Simulation summary

Task: estimate the SCAN result for SiGe (I4̄m2).
Answer: V/N 16.6 Å^3/atom

Task: estimate the PBEsol result for TiTaCo4Ir2 (Pmm2).
Answer: lowest optical phonon frequency at Γ (imaginary shown as negative) 123.4 cm⁻¹

Task: estimate the HSE06 result for In₂Ag₂Cu₄Au (C2/m).
Answer: V/N 16.0 Å^3/atom

Task: estimate the HSE06 result for CdZnCu₄Ge₂S₂Se₆ (Cm) (at 3 GPa).
Answer: theoretical lowest direct bandgap 1.212 eV

Task: estimate the r2SCAN result for Na₂CsAs (R3̄m).
Answer: harmonic average of the effective mass of holes over crystal directions 0.342 m₀ and energy relative to the Pmmn phase 21.54 meV atom⁻¹

Q: What does PBEsol+DMFT give for Co2IrNi (P4/mmm)?
A: The largest long-lived d-shell local moment in the paramagnetic state is 0.731 μ_B, the maximum instantaneous local moment of a d shell is 1.618 μ_B and the ratio of the quasiparticle effective mass to the band mass is 1.934.

Q: What does r2SCAN give for CrRb₃Te₄ (I4̄3m) (-0.5% biaxial strain in the (001) plane)?
A: The average DOS within approximately ±0.2 eV of the Fermi level is 0.642 states/eV per atom, the degree of spin polarisation around EF is 98.18 %, the largest atomic spin magnetic moment is 2.392 μ_B, the E_strain is 0.155 meV atom⁻¹ and the mean in-plane stress σ∥ (positive = tensile) is -0.131 GPa.

Q: What does PBEsol give for TaLiSe₃ (Pnma)?
A: The lowest optical phonon frequency at Γ (imaginary shown as negative) is -140.1 cm⁻¹.